DFT results

At the r²SCAN+rVV10 level, Ca<sub>11</sub>LaCd<sub>10</sub>As<sub>9</sub>Se<sub>9</sub> in Cm shows a compression modulus of 55 GPa.
At the r²SCAN+rVV10 level, a HgXe<sub>35</sub>(21-30) slab in P-6m2 shows an E<sub>surf</sub> of 0.1 J/m^2.
According to DFT (r2SCAN), Au<sub>5</sub>Al<sub>6</sub>O<sub>12</sub> in P-62m has a calculated band gap of 0.0 eV.
According to a learned potential, on slabs that it relaxed and DFT didn't, Bi<sub>2</sub>ZnO<sub>4</sub> in P2<sub>1</sub>/c has an area-weighted surface energy of the Wulff shape (MLIP-relaxed slabs, no DFT relaxation) of 0.56 J/m^2, an area fraction of the dominant facet family in the Wulff shape (MLIP-relaxed slabs, no DFT relaxation) of 61 %, a Wulff shape flatness (MLIP-relaxed slabs, no DFT relaxation) of 1.03, an elongation of the Wulff polyhedron based on surface slabs relaxed by a machine-learned force field instead of DFT of 1.4 and a sphericity of the equilibrium crystal shape from slabs relaxed with a machine-learning potential rather than DFT of 0.87.
According to hybrid DFT (HSE06), CsPrF4 in Pnma (remark: 4f levels left out) has a calculated band gap of 8.9 eV.
At the DFT (r2SCAN) level, Mn<sub>3</sub>Co<sub>7</sub>Si<sub>2</sub> in Immm shows a ρ of 7.86 g/cc, an E<sub>hull</sub> (compound itself excluded from the hull) of 29 meV/atom, an E<sub>coh</sub> of 4.68 eV/atom and an electronic DOS g(E<sub>F</sub>) of 0.26 per eV per atom.
At the the study of a defect (r²SCAN+rVV10, against HSE06's band edges) level, substitutional silicon on the phosphorus site in ordered AlAs<sub>0.2</sub>P<sub>0.8</sub> in Cmc2<sub>1</sub> shows a defect formation energy E<sub>f</sub> (E<sub>F</sub> at midgap, most favorable chemical potentials) of 0.93 eV.
At the DFT (r2SCAN) level, Y<sub>2</sub>Au<sub>2</sub>In in P4/mbm shows a cell volume per atom of 23 Å^3/atom.
According to DFT (r2SCAN), Ta<sub>3</sub>Ir<sub>2</sub>PtAl<sub>2</sub>Sb in P-4m2 has a calculated band gap of 0.5 eV.
At the the study of a defect (r²SCAN, against HSE06's band edges) level, substitutional nitrogen on the oxygen site in Ba<sub>4</sub>Al<sub>6</sub>O<sub>12</sub>Te in I-43m shows a defect formation energy E<sub>f</sub> (E<sub>F</sub> at midgap, most favorable chemical potentials) of 1.48 eV.
According to RPBE, a Li<sub>18</sub>BeZn<sub>5</sub>P<sub>3</sub>(0001) slab in P31m has a RPBE ΔE<sub>ads</sub>(*N) of -0.14 eV.
According to DFT (r2SCAN), LaPaTiN<sub>3</sub> in Imm2 has a shear modulus of 101 GPa and an E of 254 GPa.